Calculated properties

bare Si(100), with buckled dimers (p(2×2)), one impact of a neutral 50 eV Ar atom, incident along the normal, aimed at a point 0.1 Å from the middle of the widest gap between the top atoms, on a line that passes 2.00 Å from Si 1.4 Å below the top and 0.10 Å from Si 2.7 Å below the top, slab at 0 K by r2SCAN molecular dynamics (remark: the slab is thin for this impact; one trajectory, not a mean) => kinetic energy of the atoms that stay (at the run's end, after 690 fs) 1.96 eV, gain in potential energy (at the run's end, after 690 fs) 10.02 eV, energy carried off by the damping that stands for the surrounding solid (at the run's end, after 690 fs) 11.13 eV